Simulation summary

## Mg2RhAu4 (I4/mmm)
PET-OMat-S (machine-learned potential) results
V/N: 18.5 Å3/atom

## Ta2AuZn (Cmm2)
HSE results
electronic DOS in a window of about ±0.2 eV centered on the Fermi energy: 0.494 states/eV per atom
mean carrier speed at the Fermi energy: 5.466 10⁵ m/s

## Sc₂AuGa₃ (P3m1)
PET-MAD-S 1.6 (machine-learned potential) results
remark: without LO-TO splitting
top zone-centre optical mode: 241 cm-1

## ZrS2 (R-3m), +0.5% biaxial strain in the (0001) plane
PET-OMAD-S+D3(BJ) (machine-learned potential) results
lowest zone-center optical phonon frequency (negative if imaginary): 28.01 cm-1

## SrPdSb (P6̄m2), uniaxial strain ∥ [11̄00]: +3%, transverse dimensions constant
LDA results
remark: doubtful
strain-induced change in total energy: 9.899 meV per atom

## Ba₃Be₃As₂PH₃ (R3)
r²SCAN results
hole effective mass (harmonic mean over directions): 1.115 m_e
ω_max(Γ) of the simulation cell: 1522 cm-1
energy of mixing ΔE_mix (reference states: BaBePH and BaBeAsH, both in space group P3m1): -0.166 meV per atom

## RbTlBa₂Br₆ (R3)
WC results
effective mass of electrons: 1.21 m_e

## Cs2SnSb2 (Ibam)
GGA-PBEsol results
remark: doubtful
static dielectric constant ε0: 12.4

## Ca₃Mg₃Zn₂ (P6̄2m)
HSE results
remark: doubtful: it includes the strain energy of another functional's geometry
heat of formation: -0.10 eV atom⁻¹

## Nb2SnSe6 (P-3m1)
PBEsol+DMFT results
largest persistent d-electron local moment in the paramagnet: 0.228 μ_B
largest instantaneous d-shell magnetic moment: 1.715 μ_B
effective mass enhancement: 1.168

## YGaO₃ (R3̄c), in the LaGaO₃ lattice
r²SCAN results
lowest zone-center optical phonon frequency (negative if imaginary): -139.8 cm-1
mean high-frequency relative permittivity: 4.333
long-wavelength index of refraction (isotropic average): 2.082
refractive index difference ne − no: -0.074

## Li2MgCdSb2 (P-4m2)
SG4 results
V/N: 24.0 Å3/atom